Calculations on an As dangling bond (backed by one Al, one Ga and one In) with added F near the interface of Al2O3 on As-terminated In0.5Ga0.5As(001) (1.1 Å into the In0.5Ga0.5As from interface 1, the upper As-terminated (001) face of In0.5Ga0.5As against Al2O3) with TASK (remark: one site in one model; shallow levels aren't counted; a lower structure may be missing; the passivant doesn't stay bonded at the defect; the defect moves or rebonds away from this site) yield a stable charge state q at EF = EV (In0.5Ga0.5As) of 0.00 e and a stable charge state at the CBM of In0.5Ga0.5As of -1 e.
Calculations on cleavage on the (11-20) plane of LiNbO3 (R3c) (LiNbO3-type structure, a corrugated cut whose sides interlock by 0.73 Å, with O outermost on both sides) with PBEsol on rescaled r²SCAN geometries (remark: not checked against measurements; a lower structure may be missing) yield a relaxed W_sep (1×1 cell, total for the two surfaces) of 2.23 J m⁻².
With DD-r²SCAN, we obtain for an Ag atom occupying a Si lattice site in beta-silicon nitride (in its lowest form at each charge) (remark: not checked against measurements) a relaxation volume of the defect with charge -3, electron chemical potential at the VBM of 16.6 Å3, a V_rel (q = -3, EF = CBM) of 9.9 Å3, a rate of change of the formation energy with equibiaxial tensile strain in (001), charge -3, Fermi level at the top of the valence band of -386 meV/%, a strain sensitivity of the defect formation energy under [100] uniaxial tensile stress, signed minimum over orientations (q = -3, Fermi level at VBM) of -168 meV/% and a max. dE_f/dε over orientations (uniaxial stress ∥ [100], tensile ε > 0, q = -3, EF = E_VBM) of -6 meV/%.
Calculations on H at an interstitial site adjacent to a La atom occupying a Hf lattice site in monoclinic hafnium oxide (P21/c) (charge -1, spin 1/2, about C1 symmetry, nucleus: H with 1 O at 0.98 Å, 1 Hf at 2.37 Å and 1 La at 2.83 Å, part of the defect, 2.37 Å from the atom with the most spin) with PBEsol on HSE06 geometries (remark: this charge is never the stable one) yield an A_iso(¹H) of 6.22 MHz, a T(¹H) (A∥ = A_iso + 2T) of 1.85 MHz and a spin density integrated over the atom's Voronoi cell of 0.013 electrons.
With HSE06 on r²SCAN geometries, we obtain for an O atom (bonded to 3 In and 1 Ga; 3.60 Å from the defect) at interstitial H (charge -1; as a hydroxyl; nearest metals Ga at 2.4 Å, Zn at 2.7 Å, In at 2.7 Å, Ga at 2.9 Å and Ga at 3.0 Å) in InGaZnO4 with an amorphous structure (remark: such values missed their lab check; a learned potential made the glass; metals trap two of the electrons, and in HSE06 such forms are almost never as stable as charge +1; includes a lasting rearrangement of the glass) a ¹⁷O NMR quadrupolar coupling parameter C_Q of 2.91 MHz.
With r²SCAN+rVV10, we obtain for a single Cu adatom on Ir(111) under 1.5% of biaxial compression (remark: this method missed its lab check on metal adatoms) an adsorption energy relative to the free atom (negative = bound) of -3.632 eV.
With RPBE//rev-vdW-DF2, we obtain for Si-terminated IrSi(011) slab (axes b < a < c) carrying adsorbed SiO (remark: the same calculation in rev-vdW-DF2 missed its lab check) an adsorption energy E_ads (negative = bound) of -2.66 eV and a ΔE_form with H2O, SiH4 and H2 gases as the energy reference of -1.30 eV.
Calculations on a Zn atom (neighbours O at 1.97, 1.99, 2.02, 2.13 and 2.25 Å; nearest metal Zn at 2.94 Å; 4.89 Å from the defect) at interstitial H (charge 0; as H on metal; nearest metals Zn at 1.7 Å, Zn at 1.8 Å, Zn at 3.0 Å, Zn at 3.1 Å and Zn at 3.3 Å) in amorphous Ga-Zn oxide (Ga:Zn = 1:5) with LAK on r²SCAN geometries (remark: a learned potential made the glass; the isotropic part lacks core polarization; this form is never the stable one in HSE06) yield a ⁶⁷Zn isotropic hyperfine parameter A_iso of -6.2 MHz, a smallest-magnitude principal value of the ⁶⁷Zn hyperfine tensor of -3.4 MHz, an intermediate-magnitude principal value of the ⁶⁷Zn hyperfine tensor of -7.2 MHz and a principal ⁶⁷Zn hyperfine coupling constant of largest magnitude of -8.0 MHz.
With HSE06, we obtain for F on O's site next to Mg on Ti's site in anatase TiO2 (I41/amd) (in its lowest form at each charge) (remark: not checked against measurements) a relaxation volume of the defect with charge -1, electron chemical potential at the VBM of 4.1 Å3, a V_rel (q = -1, EF = CBM) of 4.4 Å3, a rate of change of the formation energy with equibiaxial tensile strain in (001), charge -1, Fermi level at the top of the valence band of -139 meV/%, a strain sensitivity of the defect formation energy under [100] uniaxial tensile stress, signed minimum over orientations (q = -1, Fermi level at VBM) of -76 meV/% and a max. dE_f/dε over orientations (uniaxial stress ∥ [100], tensile ε > 0, q = -1, EF = E_VBM) of -34 meV/%.
With LDA on PBEsol geometries, we obtain for randomly distributed substitutional C on Si sites in nickel monosilicide (Pnma) (3.1 per 100 lattice sites, or 6% of the Si sites) a DOS at EF of 0.28 states/(eV atom).
Calculations on the wet-etch step in which HCl in water breaks the In-N bond of the InN cluster model In(OH)F(H2O)-NHIn(OH)2(H2O) (3 further explicit waters, etchant at 1 mol/L, its parts already together, a path on which the metal first binds the new group) with r²SCAN-D4/SMD//B3LYP-D4 (remark: this method missed its lab check; includes the metal's uptake of water; the metal may hold too few waters; forms with a further bridge, which can be much lower, were left out) yield a G_rel of the reactant complex (RC) at 25 °C, with the infinitely separated reactants set to zero of -84.0 kJ/mol, a G_rel of the 1st TS (forming In–Cl bond, 25 °C, zero at separated reactants) of -49.9 kJ/mol, a relative free energy of the pre-cleavage intermediate carrying a new non-aqua ligand on the metal (25 °C, sum of isolated reactants set to zero) of -102.0 kJ/mol, a ΔG‡(TS2) with respect to the separated reactants for In–N bond scission at 25 °C of -33.5 kJ/mol and a product-complex free energy at 25 °C, referenced to the free reactants of -88.3 kJ/mol.
With transition-state theory on rev-vdW-DF2//r²SCAN+rVV10, we obtain for the reaction Hf(NMe2)4 → Hf(NMe2)3* + NMe2* (Hf(NMe2)4 = tetrakis(dimethylamido)hafnium) on bare CoSi2(111), ending in a Si-Co-Si trilayer (1.10 nm² cell, gas at 10 Pa) (remark: this method missed its lab check on sticking probabilities; crowded by its periodic images) a lg(k/s⁻¹) for the reaction starting from the adsorbed state, 250 °C of 8.0.